Calculated properties

the Si–Ge bond-breaking reaction in the etching of SiGe by aqueous OH⁻ with N(CH<sub>3</sub>)<sub>4</sub>⁺, modeled by the Si(GeH<sub>3</sub>)<sub>3</sub>-GeH<sub>3</sub> cluster (3 further explicit waters, etchant at 1 mol/L, its parts already together, associative path) was studied in LC-ωPBE-D3(BJ)/SMD//B3LYP-D4 (remark: this method missed its lab check; ωB97M-V's barriers for Ge and SiGe are far above those from measured etch rates), where its Gibbs free energy barrier at 25 °C (largest rise from the reactants or any preceding minimum) equals 63.4 kJ mol⁻¹ and its common logarithm of the transition-state theory (TST) rate per bond per second with 1 molar pre-associated etchant at 25 °C equals 1.7.
Within r2SCAN, the (Al<sub>Ga</sub>–O<sub>i</sub>) defect complex in InGaZnO<sub>4</sub> in P2/m (Ga and Zn ordered in rows, charge -2, C1 symmetry, local vibrational mode: the 2nd highest of 3 found about its light atoms) (remark: its lab check passed, but had no case like this; the structure may be metastable in r2SCAN; may lie within the host's longitudinal optical band) is found to have a ¹⁶O → ¹⁸O isotope shift of the harmonic frequency for an O atom 1.80 Å from the defect Al atom of -6.2 cm^-1.
Within RPBE-D3//r²SCAN+rVV10, acetone adsorbed on bare monoclinic ZrO2(-111) (coverage 0.75 per nm², intact) (remark: a bond of the surface opens) is found to have an adsorption energy, defined as E(adsorbate/surface) − E(surface) − E(free adsorbate) of -1.13 eV.
Within r2SCAN, a Ga atom (bonded to 4 O; 2.49 Å from the defect) at an O vacancy holding two H (charge +2; as one H on metal and a hydroxyl; the missing O was bonded to 4 Zn; nearest metals Zn at 1.9 Å, Zn at 2.0 Å, Zn at 2.4 Å, Zn at 2.7 Å and Zn at 3.5 Å) in non-crystalline Ga-Zn oxide of metal composition Ga:Zn = 1:5 (remark: such values missed their lab check; a learned potential made the glass; the sign means little, as η is near 1) is found to have a ⁷¹Ga quadrupole coupling constant (C_Q) of 14.4 MHz and a quadrupolar asymmetry parameter η<sub>Q</sub> of 0.92.
Within PW6B95-D3(BJ)//ωB97X-D3(BJ), the exit-channel complex of the protolysis MoH(O)<sub>2</sub>I(g) + H<sub>2</sub>(g) → MoH<sub>2</sub>(O)<sub>2</sub>(g) + HI(g) (singlet) (remark: not checked against measurements) is found to have a ΔH_298 with respect to the isolated reactants of 96.5 kJ mol⁻¹.
Within rev-vdW-DF2//r²SCAN+rVV10, the etch step F2(g) → F (on a further Ge) + F (on the site's own Ge), with none of the surface's bonds parted, though Si-Ge is stretched to 2.9 Å (the first reaction of F2 near the Ge-Si dimer bond of (*Ge)2(*SiF)GeF) on Si<sub>0.5</sub>Ge<sub>0.5</sub>(100)-(2×1), with one F on each dimer atom (1.22 nm² cell) (remark: not checked against measurements; one random arrangement of the alloy) is found to have an energy of adsorption before the reaction step (negative if bound) of -0.13 eV.
Within PBEsol on HSE06+D3(BJ) geometries, an O dangling bond (backed by three Hf) (charge +1; 1.5 Å into the amorphous HfO2 from the interface; nearest its centre are O at 0.0 Å, O at 1.5 Å and Hf at 2.2 Å) in a stack of amorphous HfO2 on monolayer MoS2 (remark: atoms' shifts narrowly missed their lab check; one small model of the interface; the defect has rebonded away from its first site) is found to have a defect-induced chemical shift of the oxygen 1s binding energy (initial state, one atom, higher-valued of 2 environments at 2.9 Å from the defect centre) of 0.45 eV, a defect-induced initial-state ΔE<sub>B</sub>(Hf 4f) for one atom at a distance of 3.0 Å from the defect center of 0.37 eV, a defect-induced initial-state ΔE<sub>B</sub>(S 2p) for one atom at a distance of 3.1 Å from the defect center of -0.03 eV, a defect-induced initial-state ΔE<sub>B</sub>(O 1s) for one atom at a distance of 3.1 Å from the defect center of 0.58 eV, a defect-induced initial-state ΔE<sub>B</sub>(O 1s) for one atom at a distance of 3.2 Å from the defect center of 0.34 eV and a defect-induced initial-state ΔE<sub>B</sub>(Hf 4f) for one atom at a distance of 3.4 Å from the defect center of 0.51 eV.
Within r2SCAN, SnO<sub>2</sub> in P4<sub>2</sub>/mnm (rutile-type structure, in tension along [001], other stresses relaxed) is found to have a [100] lateral strain at a longitudinal tensile strain of 15% of -4.6 %, a [100] lateral strain at a longitudinal tensile strain of 17.5% of -5.2 % and a [100] lateral strain at a longitudinal tensile strain of 20% of -5.8 %.
the first transition state for Zr–O bond cleavage in Zr(OH)<sub>3</sub>-OZr(OH)<sub>3</sub> (ZrO<sub>2</sub> cluster model) by H<sub>3</sub>PO<sub>4</sub> in water (6 further explicit waters, etchant at 1 mol/L, a path on which the metal first binds the new group; at this point: Zr-O forms) was studied in B3LYP-D4/C-PCM, where its Zr–O_LG distance (LG: leaving group) equals 2.116 Å, its imaginary frequency (absolute value) equals 82 cm^-1, its Zr-O distance (forming bond) equals 2.957 Å and its angle between the forming bond and the leaving-group bond equals 74 degrees.
Within HSE06-D3(BJ)//r²SCAN+rVV10, the reaction O-Ti(C5Me5)(OMe)2* + H2O → O-Ti(C5Me5)(OH)(OMe)* + MeOH (co-reactant's ligand exchange; following O-H* + Ti(C5Me5)(OMe)3 → O-Ti(C5Me5)(OMe)2* + MeOH; the grafted Ti is bonded to one O of the surface) on α-cristobalite SiO2(101) with 4.9 single silanols per nm² (1.63 nm² cell) is found to have a theoretical band gap of the thin slab before the reaction step (surface states included) of 4.41 eV, an energy of the slab's highest occupied state with respect to vacuum prior to reaction of -5.93 eV, an E<sub>LUMO</sub> of the slab vs. vacuum (before the step) of -1.52 eV, a theoretical E<sub>gap</sub> (thin slab, incl. surface states, TS) of 4.02 eV, a theoretical E<sub>LUMO</sub> − E<sub>HOMO</sub> of the thin slab after the step (surface states counted, any volatile product removed) of 4.16 eV and a vacuum-aligned highest occupied eigenvalue of the slab in the final state without any gas-phase product of -6.09 eV.
Within PBEsol, randomly placed Pt atoms on Al sites in PtAl2 in Fm-3m (5.8 per 100 lattice sites, or 9% of the Al sites) is found to have an atomic RMSD from ideal lattice sites of 0.11 Å and an ε<sub>max</sub>, largest principal strain against the volume-matched perfect crystal, in any cell, ±2 pp of 0.7 %.
wurtzite CdS (P63mc) with In on 1.39% of the Cd sites (2.8×10²⁰ cm⁻³) (periodic array of neutral dopants, at the undoped r2SCAN+rVV10 lattice, no spin-orbit coupling) was studied in TASK on r²SCAN geometries (remark: not checked against measurements), where its VBM shift upon doping, with host-core alignment equals -0.019 eV, its valence-band-edge spectral weight after doping equals 99 %, its projection of the VBM state onto In equals 0.0 %, its energy shift of the bottom of the conduction band on doping, with the cores of the host atoms lined up equals -0.089 eV, its band-unfolding weight of the CBM state equals 95 % and its CBM weight on In equals 4.6 %.
Within harmonic transition-state theory on optB88-vdW//rev-vdW-DF2, the bond-breaking step CH<sub>3</sub>CH<sub>2</sub>OH* → CH<sub>3</sub>CHOH* + hydrogen adatom on molybdenum (110) with a preadsorbed C<sub>6</sub>H<sub>6</sub> density of 1.7 nm⁻² (1.75 nm² cell) (remark: the same calculation in rev-vdW-DF2 missed its lab check on clean surfaces' barriers; any barrier to entering the layer is left out) is found to have a log10 of the probability of reaction per impinging gas molecule at 300 °C, provided the layer does not block it of -2.2.
Within r²SCAN+rVV10, the reaction BCl3 → BCl2* + Cl* (dissociative adsorption) on bare (0001)-oriented α-Al<sub>2</sub>O<sub>3</sub> substrate (1.37 nm² cell) (remark: not checked against measurements; the product has a lower form) is found to have an E<sub>rxn</sub> (product vs. separated reactants) of -2.16 eV.
The (Si<sub>Al</sub>–V<sub>Al</sub>) defect complex in AlN (net spin 3 μB at charge +1 and 2 μB at charge 0) was studied in DD-r²SCAN (remark: the spin is unsure; such values missed their lab check), where its structural relaxation energy of the q = +1 state from the atomic positions of the q = 0 state equals 0.76 eV, its electron–phonon coupling strength (Huang–Rhys factor) in charge state +1, from the geometry of charge state 0 equals 10, its ħΩ (charge +1, +1/0 configuration coordinate) equals 64 meV, its structural relaxation energy of the q = 0 state from the atomic positions of the q = +1 state equals 0.67 eV, its electron–phonon coupling strength (Huang–Rhys factor) in charge state 0, from the geometry of charge state +1 equals 8.9 and its ħΩ (charge 0, +1/0 configuration coordinate) equals 66 meV.
Within r²SCAN+rVV10, a C atom (bonded to O and W, and to 2 Co of the surface; one of 3 alike) of intact adsorbed W(CO)6 on clean Co(0001) surface (coverage 1.19 per nm²) (remark: at best metastable, as a reacted form is lower) is found to have a bond distance R(C–O) of 1.20 Å, a bond distance R(C–W) of 2.27 Å, a d<sub>min</sub>(C_ads–Co_surf) of 1.83 Å, a length of the longest bond from carbon to surface cobalt of 2.31 Å and a height above the topmost non-hydrogen atom of the adsorbate-free surface of 1.7 Å.